Calculated properties

V_O–H complex near the HfO₂/GaN(0001) interface, a-HfO₂/GaN(0001) Ga-face, interface 1, 0.8 Å into the a-HfO₂ by HSE06 (remark: one site in one model; one charge is only metastable; the glass itself may hold the carrier; includes a wider rearrangement of the stack; this method missed its lab check) => +1/-1 CTL relative to the GaN VBM 3.60 eV
O-doped layered hexagonal AlN, held flat, with O on 6.25% of anion sites and 2.08% of cation sites vacant for compensation, clamped to the wurtzite phase's (0001) plane at +2% biaxial strain, Al47N45O3 cell by r2SCAN+rVV10 => average Bader charge of Al 2.53 e, average Bader charge of N -2.53 e, average Bader charge of O -1.76 e
AlI₃* → AlI₂* + I* on NiAl(110) (Al/Ni-terminated) with 3.0 nm⁻² of preadsorbed N,N'-dimethylacetamidinate, 1.64 nm² cell, Me-amd: N,N'-dimethylacetamidinate by harmonic transition-state theory on optB88-vdW//rev-vdW-DF2 (remark: the same calculation in rev-vdW-DF2 missed its lab check on clean surfaces' barriers; any barrier to entering the layer is left out; no saddle, as the path falls straight to the products; may be too fast, as any rise to the separated fragments isn't counted) => log₁₀ of the reaction probability per gas-surface collision at 300 °C, without blocking by the layer -3.1
GaN(0001) partially Cl-terminated, 3 Cl to every 4 top-layer Ga, one impact of a neutral 35 eV Ar atom, normal incidence, aimed 0.1 Å from the highest atom (Cl), path passing 0.13 Å from Cl 2.1 Å above the top and 0.40 Å from Ga at the top, slab at 0 K by RPBE on r2SCAN geometries (remark: not checked against measurements; one trajectory, not a mean; too near zero to tell its sign) => net energy change of the relaxed slab plus any departed species at rest, relative to the pristine slab and the free projectile -0.04 eV
amorphous As2Se3, one H2O molecule, at one cell's bottleneck, centred 2.07 Å from the nearest atom of the undisturbed glass, closest contact H to Se 2.15 Å, at the transition state by r2SCAN+rVV10 (remark: a learned potential made the glass; one of the path's saddles is unconfirmed, so the barrier may be too low; a lower path may be missing) => 7th highest guest harmonic frequency in the frozen-host approximation 270 cm^-1, 8th highest guest harmonic frequency in the frozen-host approximation 210 cm^-1
bixbyite Y₂O₃, Y-vacancy-assisted migration of Y-site La, path: the lowest for long-range travel, charge -3 by r2SCAN (remark: a rival form or path lies close; not checked against measurements) => E_m(ΔV/V_0 = -1.5%, hydrostatic strain) 2.762 eV, E_m(ΔV/V_0 = +1.5%, hydrostatic strain) 2.784 eV, minimum hopping barrier among orientations at ε_biaxial = -2% in the (001) plane 2.531 eV, minimum hopping barrier among orientations at ε_biaxial = +2% in the (001) plane 2.521 eV, activation energy for migration in the most favorable orientation, uniaxially stressed along [110] to -1% strain 2.760 eV, activation energy for migration in the most favorable orientation, uniaxially stressed along [110] to +1% strain 2.682 eV
4H-SiC(0001), with one H on each top Si atom, etch step (*C)3Si• + CCl4(g) → (*C)3SiCl + CCl3(g) (the dangling bond taking Cl from CCl4), 0.98 nm² cell by r2SCAN+rVV10 (remark: on the hexagonally stacked one of this polytype's two terraces) => bond length d_Si–Cl in the product for the bond formed in the reaction 2.07 Å
adsorbate-free rutile-type GeO₂(110), ordered monolayer of the amine C10H6F17N (R-NH2 → RNH2*, R = 1H,1H,2H,2H-perfluorodecyl), areal density 3.74 nm⁻², 2-molecule supercell by BEEF-vdW on rev-vdW-DF2 geometries (remark: not checked against measurements; sensitive to the slab's thickness) => energy change per molecule on reaction of the gas with the uncoated surface (negative if energy is released) -1.85 eV
surface decomposition of AlH₂(acac)* to AlH(acac)* + H* on Pt(111), acac: acetylacetonate by harmonic transition-state theory on r2SCAN+rVV10//rev-vdW-DF2 (remark: the same calculation in rev-vdW-DF2 missed its lab check on barriers; a pose with a barely broken bond is lower; the saddle is mainly another motion than the bond's breaking) => log10 of the reverse rate coefficient in s⁻¹ per surface site at 300 °C, for unit coverages of the reacting species -14.4
beta-Ga₂O₃ (C2/m), Zn_Ga-Si_Ga, charge +1, spin 1/2, on the Ga site with 4 O at a mean 1.84 Å and the Ga site with 4 O at a mean 1.84 Å, about C1 symmetry, nucleus: Zn with 4 O at 1.88 to 2.02 Å, part of the defect, 2.02 Å from the atom with the most spin by PBEsol on HSE06 geometries => ⁶⁷Zn quadrupolar coupling constant C_Q -23.4 MHz, atomic spin population (Voronoi partitioning) 0.014 electrons
diffusion of Co in the plane of the coincidence interface of Cu(111) with Si-terminated 3C-SiC(111), 13:9 supercell match, relative rotation 13.9°, with the strain (-1.4% and -1.4%) applied to SiC by PBEsol (remark: the same calculation in r2SCAN missed its lab check; an idealized interface) => solute segregation energy from the preferred site in bulk copper (negative for binding) -0.46 eV
C on O's site with added H near the interface of amorphous SiO2 on amorphous InGaZnO4 (model 2), 6.6 Å into the amorphous InGaZnO4 from interface 1 by TASK (remark: one site in one model; the glass itself may hold the carrier; the passivant doesn't stay bonded at the defect; includes a wider rearrangement of the stack; an unsure charge correction; its depth differs with its charge; the same calculation in HSE06 missed its lab check) => +7/-1 trap level above the valence band edge of amorphous InGaZnO₄ 1.65 eV
Si(100)(2×1) with 0.5 ML OH and 0.5 ML H paired on each dimer, with OH confined to one side of the row, F atom (in a molecule with no bond to the surface; bonded to Cl; accepting an H bond from O; one of 2 alike) of intact adsorbed ClF3, adsorbed at an areal density of 0.85/nm² by r2SCAN ΔSCF on r2SCAN+rVV10 geometries (remark: not checked against measurements; the surface is metastable, as it has a lower form; at best metastable, as a reacted form is lower) => initial-state part of the F 1s shift (relative to F bonded to Cl in gaseous ClF3, F-Cl 1.71 Å) -1.16 eV
amorphous In-Ga-Zn-O (In:Ga:Zn = 2:1:3), Zn atom (bonded to 4 O; 3.72 Å from the defect) at an O vacancy holding two H (charge +2; as one H on metal and a hydroxyl; the missing O was bonded to 2 In and 2 Zn; nearest metals In at 2.1 Å, In at 2.2 Å, Zn at 2.6 Å, Zn at 3.1 Å and Zn at 3.2 Å) by LAK on r2SCAN geometries (remark: such values missed their lab check; a learned potential made the glass) => zinc-67 quadrupolar coupling C_Q -15.6 MHz
hexagonal La₂O₃ (P3̄m1), v_O-Si_La, charge +2, spin 1/2, on the O site with 6 La at a mean 2.73 Å, about Cs symmetry, nucleus: O with 1 Si at 1.65 Å and 3 La at 2.65 to 2.84 Å, 5.35 Å from the atom with the most spin, mean of 2 alike by r2SCAN on HSE06 geometries => nuclear quadrupole coupling constant of ¹⁷O -2.91 MHz, atomic spin population (Voronoi partitioning) 0.039 electrons
β-Si₃N₄, point defect Sb_Si, charge state +1 by PBEsol (partly with r2SCAN force constants) + T-matrix (remark: not checked against measurements; the defect's scattering is probably a little low; a charged defect's resonance can depend on the cell's size; this method makes the pure crystal's conductivity far too high) => lowest phonon scattering resonance frequency (sharp or broad) from phase-shift analysis 4.0 THz